We ran B2GP-PLYP-D3(BJ)//ωB97X-D3(BJ) on the gas-phase dissociative electron attachment e⁻ + SiH2(OMe)2 → SiH(OMe)2 + H⁻ (remark: not checked against measurements) and found that its thermodynamic threshold (T = 0 K) is 3.43 eV.
When the EI fragmentation WO(OH) + e⁻ → [OH]⁺ + WO + 2e⁻ (gas phase) is calculated with PBE0-D3(BJ)//ωB97X-D3(BJ) (remark: not checked against measurements; a ground state's spin is unsure), the thermodynamic threshold (T = 0 K) is 17.95 eV.
We ran CCSD(T)//ωB97X-D3(BJ) on the gas-phase ion-pair formation e⁻ + BMe2(NMe2) → BMe(NMe2)⁺ + CH3⁻ + e⁻ (remark: not checked against measurements) and found that its thermodynamic threshold (T = 0 K) is 9.97 eV.
We ran PBE0-D3(BJ)//ωB97X-D3(BJ) on the gas-phase dissociative ionization e⁻ + GaMe2Cl → GaMeCl + CH3⁺ + 2 e⁻ (remark: not checked against measurements) and found that its thermodynamic threshold (T = 0 K) is 13.09 eV.
When the gas-phase dissociative electron attachment e⁻ + Ru(dmbd)(CO)2 → Ru(CO)2⁻ + dmbd (dmbd: 2,3-dimethylbutadiene) is calculated with r²SCAN-D4//ωB97X-D3(BJ) (remark: not checked against measurements), the thermodynamic threshold (T = 0 K) is 1.35 eV.
We ran r²SCAN-D4//ωB97X-D3(BJ) on gas-phase negative ion formation via e⁻ + InH3 → InH2 + H⁻ (remark: not checked against measurements) and found that its thermodynamic threshold (T = 0 K) is 2.25 eV.
We ran CCSD(T)//ωB97X-D3(BJ) on the gas-phase dissociative ionization e⁻ + WMe4 → WMe3 + CH3⁺ + 2 e⁻ (remark: not checked against measurements) and found that its thermodynamic threshold (T = 0 K) is 12.73 eV.
We ran r²SCAN-D4//ωB97X-D3(BJ) on the gas-phase reaction e + ScCl → Sc⁺ + Cl + 2e (remark: not checked against measurements; a ground state's spin is unsure; an electronic state is unsure) and found that its thermodynamic threshold (T = 0 K) is 11.08 eV.
We ran B2GP-PLYP-D3(BJ)//ωB97X-D3(BJ) on the gas-phase dissociative ionization e⁻ + EtCOMe → CH3CH2C(O)CH2⁺ (rearranged) + H + 2 e⁻ (parent molecule: 2-butanone) (remark: this method's mean absolute error is over its lab check's limit) and found that its thermodynamic threshold (T = 0 K) is 10.59 eV.
When the gas-phase dissociative ionization e⁻ + YCl3(CO) → YCl2(CO)⁺ + Cl + 2 e⁻ is calculated with PBE0-D3(BJ)//ωB97X-D3(BJ) (remark: not checked against measurements), the thermodynamic threshold (T = 0 K) is 11.53 eV.
We ran PBE0-D3(BJ)//ωB97X-D3(BJ) on electron-impact ion-pair formation from gas-phase Ni(C2H4)(CO)2 producing Ni(C2H4)(CO)⁻ and CO⁺ (remark: not checked against measurements; the double hybrid and the other functionals disagree) and found that its thermodynamic threshold (T = 0 K) is 15.16 eV.
When the gas-phase dissociative electron attachment e⁻ + ZnCl(O2CH) → Zn(O2CH)⁻ (rearranged) + Cl is calculated with CCSD(T)//ωB97X-D3(BJ) (remark: not checked against measurements), the thermodynamic threshold (T = 0 K) is 2.57 eV.